InGaAsSb (Pmm2)
functional: CHGNet 0.3.0 (machine-learned potential)
V/N: 29.7 Å³ per atom

YRu2Cu2C (P4/mmm)
functional: SevenNet-0 (machine-learned potential)
remark: without LO-TO splitting
maximum zone-center phonon frequency (no LO-TO splitting): 308 cm⁻¹

CrCu₅ (Cmmm)
functional: PBEsol
remark: not the ground state
lowest optical phonon frequency at Γ (imaginary shown as negative): 158.0 cm⁻¹

Au₄AgSn₃ (Pmm2)
functional: r2SCAN
remark: doubtful: two programs disagree under PBEsol
unit cell dimension b: 5.656 angstrom
c: 7.276 angstrom

TaNbW2Mo8 (P-1), +1.2% biaxial strain in the (100) plane
functional: PBEsol
density of electronic states g(E) within roughly 0.4 eV on either side of the Fermi level: 0.515 states/eV per atom
⟨σ∥⟩ (tension positive): 5.141 GPa

BiTaO4 (P2/c)
functional: PBEsol
average high-frequency dielectric constant: 6.326
orientationally averaged refractive index in the long-wavelength limit: 2.515

hexagonal MoP, +2.4% shear strain between [11-20] and [0001]
functional: PBEsol
density of electronic states g(E) within roughly 0.2 eV on either side of the Fermi level: 0.387 states/eV per atom
average band velocity magnitude at EF: 6.268 10⁵ m/s
strain energy: 4.585 meV/atom
σ_shear: 4.358 GPa

Zn₃WN₄ (I4̄2m)
functional: PBEsol
elastic stiffness coefficient c33: 218.0 GPa
elastic stiffness coefficient c44: 80.62 GPa
ν (Hill average): 0.329
longitudinal acoustic velocity (polycrystalline average): 5.732 km/s
transverse sound velocity vt of the polycrystalline aggregate: 2.892 km/s
elastic Debye temperature θD: 421.7 K

BaAuNiGa (R3m)
functional: PBEsol
bulk modulus: 61 GPa

InAl₂NP₂ (Imm2), +1.5% biaxial strain in the (001) plane
functional: PBE0-1/3
computed electronic band gap: 2.96 eV

Sr₂Cd₂SiGe (P4mm)
functional: r2SCAN
V/N: 26.1 Å³ per atom

6H-SiC (P6₃mc), -1% biaxial strain in the (10-10) plane
functional: r2SCAN
strain energy: 3.781 meV/atom
⟨σ∥⟩ (tension positive): -5.955 GPa

SrAuLiSi2 (I-4m2)
functional: TM
density of electronic states g(E) within roughly 0.2 eV on either side of the Fermi level: 0.333 states/eV per atom

AgCuCdSnSe₄ (I4̄)
functional: PBEsol
elastic stiffness coefficient c44: 24.61 GPa
ν (Hill average): 0.365
longitudinal acoustic velocity (polycrystalline average): 3.726 km/s
transverse sound velocity vt of the polycrystalline aggregate: 1.720 km/s
elastic Debye temperature θD: 195.9 K

ZrNb2C2 (R-3m)
functional: r²SCAN+D3(BJ)+SOC
density of electronic states g(E) within roughly 0.2 eV on either side of the Fermi level: 0.249 states/eV per atom

Hg₃S₂Se (C2/c)
functional: PBEsol
remark: doubtful
directionally averaged hole effective mass (harmonic mean): 0.667 mₑ

TiN (P6₃/mmc), started as P63/mmc
functional: HSE06
computed electronic band gap: 0.00 eV
expt.: TiN (phase not stated): band gap 0 eV (metallic, no gap)

SnZr3SSe7 (P3m1)
functional: r²SCAN+rVV10
computed minimum direct band gap: 1.268 eV

Ti₂Te₃ (R3̄m)
functional: rev-vdW-DF2
density of electronic states g(E) within roughly 0.2 eV on either side of the Fermi level: 1.035 states/eV per atom
spin polarization P close to the Fermi level: 58.20 %
largest local magnetic moment (spin contribution): 0.645 μB

zinc-blende BeS (F4̄3m), -1.5% biaxial strain in the (110) plane
functional: DSH
computed minimum direct band gap: 7.254 eV

LaFBr2 (P63/mmc), -0.75% uniaxial strain along [11-20]
functional: PET-MAD-S 1.6+D3(BJ) (machine-learned potential)
lowest optical phonon frequency at Γ (imaginary shown as negative): 19.14 cm⁻¹

SrCaSe₆ (P4̄), on the lattice of SrCaS6
functional: LDA
computed electronic band gap: 0.39 eV

AgLaZnIn₂ (I4mm)
functional: r²SCAN+rVV10
density of electronic states g(E) within roughly 0.2 eV on either side of the Fermi level: 0.465 states/eV per atom

Zr₂Tl (I4/mmm)
functional: rSCAN
density of electronic states g(E) within roughly 0.2 eV on either side of the Fermi level: 0.742 states/eV per atom
average band velocity magnitude at EF: 3.602 10⁵ m/s

Ba₃HfTiSnO₉ (P3m1)
functional: HSE06+BSE
binding energy of the lowest Q = 0 exciton: 1.011 eV
optical gap (lowest bright exciton): 3.990 eV
refractive index at 589 nm including excitonic effects: 2.181

LiCd₂GaS₄ (I4̄2m)
functional: r²SCAN+D4
lowest optical phonon frequency at Γ (imaginary shown as negative): 67.72 cm⁻¹
average high-frequency dielectric constant: 4.966
orientationally averaged refractive index in the long-wavelength limit: 2.228
birefringence n∥ − n⊥ relative to the optic axis: 0.038

Ti₂Rh₂Co₃Ni (Fmmm), +2.4% uniaxial strain along [001]
functional: HISS
density of electronic states g(E) within roughly 0.2 eV on either side of the Fermi level: 0.252 states/eV per atom
strain energy: 5.734 meV/atom
σ (uniaxial, tension positive): 6.451 GPa

Mo2WAl (Fm-3m), on the lattice of Ti2WAl
functional: HSE06
density of electronic states g(E) within roughly 0.2 eV on either side of the Fermi level: 0.658 states/eV per atom
average band velocity magnitude at EF: 4.496 10⁵ m/s

Y2CoNiB2N2 (P-4m2)
functional: HLE17
density of electronic states g(E) within roughly 0.2 eV on either side of the Fermi level: 0.364 states/eV per atom

Ruddlesden-Popper Ba₂SnO₄ (I4/mmm)
functional: LDA
computed electronic band gap: 2.51 eV

TiPtAg (I4mm)
functional: PET-OMat-S (machine-learned potential)
V/N: 16.5 Å³ per atom

Sc₃GaC (P6₃/mmc), on the lattice of Sc3GaO
functional: r2SCAN
computed electronic band gap: 0.00 eV